Task: estimate the PET-OMAD-S+D3(BJ) (machine-learned potential) result for monoclinic Ag₂ZnSnS₃Se in No. 8.
Answer: lowest zone-center optical phonon frequency (negative if imaginary) 37.66 1/cm

Task: estimate the r²SCAN result for cubic HfFeIrAl in No. 216.
Answer: lowest zone-center optical phonon frequency (negative if imaginary) 186.3 1/cm

Task: estimate the PET-OMat-S (machine-learned potential) result for orthorhombic Mo₂Sn₃Si in No. 42.
Answer: lowest zone-center optical phonon frequency (negative if imaginary) 107.2 1/cm

Task: estimate the HSE result for tetragonal Ag₂ZnBr₄ in No. 82.
Answer: lowest zone-center optical phonon frequency (negative if imaginary) 28.78 1/cm

Task: estimate the BLYP+D3 result for trigonal Cd₃Ga₃Te₂SeI₃ in No. 157.
Answer: lowest zone-center optical phonon frequency (negative if imaginary) 29.65 1/cm

Q: What does GGA-PBEsol give for MoNi5 in Cmmm?
A: The lowest zone-center optical phonon frequency (negative if imaginary) is 172.3 1/cm.

Task: estimate the GGA-PBEsol result for orthorhombic Sr₄NiPtCu₂P₄ in No. 44.
Answer: lowest zone-center optical phonon frequency (negative if imaginary) 78.78 1/cm

Q: What does GGA-PBEsol give for monoclinic Ag₂SnPbBr₆ in No. 8?
A: The lowest zone-center optical phonon frequency (negative if imaginary) is 12.33 1/cm, the direction-averaged optical dielectric constant is 4.745 and the orientationally averaged refractive index in the long-wavelength limit is 2.178.

Task: estimate the SevenNet-0 (machine-learned potential) result for tetragonal CdCuOS in No. 129 (+1.5% biaxial strain in the (100) plane, other dimensions held).
Answer: lowest zone-center optical phonon frequency (negative if imaginary) 37.49 1/cm

Q: What does GGA-PBEsol give for orthorhombic Ga₃NAs₂ in No. 25?
A: The lowest zone-center optical phonon frequency (negative if imaginary) is 59.28 1/cm.

Q: What does r2SCAN+rVV10 give for PbCdSe2 in P3m1?
A: The lowest zone-center optical phonon frequency (negative if imaginary) is 16.32 1/cm.

Task: estimate the PET-MAD-S 1.6 (machine-learned potential) result for tetragonal Cu₃BiS₄ in No. 121.
Answer: lowest zone-center optical phonon frequency (negative if imaginary) 67.48 1/cm

Q: What does r2SCAN+D3(BJ) give for tetragonal Sr₂SeH₂ in No. 139?
A: The lowest zone-center optical phonon frequency (negative if imaginary) is 102.2 1/cm, the direction-averaged optical dielectric constant is 4.584, the orientationally averaged refractive index in the long-wavelength limit is 2.141 and the optical birefringence (extraordinary minus ordinary) is 0.003.

Q: What does GGA-PBEsol give for hexagonal Hf₄ZnC₂P in No. 187?
A: The lowest zone-center optical phonon frequency (negative if imaginary) is 61.44 1/cm.

Q: What does HSE give for tetragonal Ti₃ReNi₂ in No. 123?
A: The lowest zone-center optical phonon frequency (negative if imaginary) is 100.8 1/cm.

Task: estimate the HSE result for tetragonal Pt₂AuZn₃ in No. 123 (at 1.5 GPa).
Answer: lowest zone-center optical phonon frequency (negative if imaginary) 45.64 1/cm